Calculated properties

formula; space group; theory; result
AgFe2OF5; Pmma; the RPA on the spins' coupling (on r²SCAN+U's orbitals); lead of parallel spins by the RPA -154 meV per magnetic atom
potassium ferrite (KFeO2); P2_12_12_1; the RPA on the spins' coupling (on r²SCAN+U's orbitals); "lead of parallel spins by the RPA -311 meV per magnetic atom; coupling across one anion by the RPA -77.8 meV"